Simulation summary

a single Ir adatom on α-cristobalite SiO2(101) with 4.9 F per nm², unreacted with the surface / r²SCAN+rVV10 (remark: this method missed its lab check; an atom lies within the surface; rests on an intact structure that is metastable against reacting with the surface) / binding energy relative to the free atom (positive = bound): 0.87 eV